Computed values

Q: What does rev-vdW-DF2 give for orthorhombic AuS2Br in C2221, no. 20 (remark: doubtful)?
A: The hole mass (harmonic mean over directions) is 1.689 m_e.

Task: estimate the hybrid DFT (HSE06) result for rhombohedral SrLu2HfO6 in R-3, no. 148 ((0001) in-plane biaxial strain of +2%, no out-of-plane cell relaxation) (remark: doubtful).
Answer: hole mass (harmonic mean over directions) 3.244 m_e

Q: What does DFT (PBEsol) give for rhombohedral YLuO3 in R-3c, no. 167?
A: The hole mass (harmonic mean over directions) is 0.859 m_e.

Q: What does DFT (r2SCAN) give for CaSnTeO6 in P312 (+3% uniaxial strain along [1-100], other dimensions held)?
A: The hole mass (harmonic mean over directions) is 3.539 m_e, the energy relative to the unstrained cell is 8.645 meV/atom and the uniaxial stress, positive in tension is 7.185 GPa.